First-principles data

Calculations on Ta₂W₃Mo₄ in P3̄m1 with r2SCAN meta-GGA yield a formation energy per atom of -0.13 eV/atom. Calculations on La₂Ir₂Ga in Immm with r2SCAN meta-GGA yield a formation energy per atom of -0.81 eV/atom. Calculations on Mn₅Rh₆Al in Immm with r2SCAN meta-GGA yield a formation energy per atom of -0.56 eV/atom. With r2SCAN meta-GGA, we obtain for KTl2F3 in Immm a formation energy per atom of -2.19 eV/atom.